{"formula": "AlPS", "sg": "#198", "xc": "DFT (PBE)", "density [g/cm³]": 2.89, "energy relative to competing phases [meV/atom]": 143, "crystal binding energy relative to isolated atoms [eV atom⁻¹]": 3.91}
{"formula": "MnFeO₃", "sg": "#62", "xc": "r2SCAN+rVV10", "density [g/cm³]": 4.83, "crystal binding energy relative to isolated atoms [eV atom⁻¹]": 5.27, "expt.": "MnFeO3 (bixbyite, Ia-3): density = 4.945 g/cm³"}
{"formula": "ReClF₃", "sg": "#129", "xc": "r2SCAN+rVV10", "magnetic moment per atom [μB per atom]": 0.0}
{"formula": "K₄Al₃Si₃O₁₂Cl", "sg": "#218", "xc": "DFT (r2SCAN)", "E_form [eV atom⁻¹]": -3.0}
{"formula": "V₂B₂C", "sg": "#166", "case": "compare: mixture", "xc": "PBE against the same mixture", "PBE decomposition energy E_d (compound minus competing-phase mixture) [meV/atom]": 99}
{"formula": "K₂HgTe₄", "sg": "#122", "xc": "DFT (r2SCAN)", "magnetic moment per atom [μB per atom]": 0.0}
{"formula": "TaCo2Ir", "sg": "P4/mmm", "xc": "r2SCAN with spin-orbit coupling, self-consistent", "K (self-consistent r2SCAN+SOC) [MJ/m³]": 5.87, "MCA energy per magnetic atom calculated self-consistently with r²SCAN [meV]": 0.954}
{"formula": "BiAlF₆", "sg": "#91", "xc": "PBE0", "average volume per atom [Å³/atom]": 21}
{"formula": "Na3LiPt2S6", "sg": "C2/m", "xc": "DFT (PBE)", "magnetic moment per atom [μB per atom]": 0.0}
{"formula": "Li6Ni13Si6O32", "sg": "P-1", "xc": "r2SCAN+U", "remark": "the magnetic order is undecided", "magnetic moment per atom [μB per atom]": 0.3}
{"formula": "Ga₃Te₂Se", "sg": "#12", "xc": "DFT (r2SCAN)", "average volume per atom [Å³/atom]": 31}
{"formula": "Ti3FeOs4", "sg": "Im-3m", "xc": "DFT (r2SCAN)", "calculated band-gap energy [eV]": 0.0}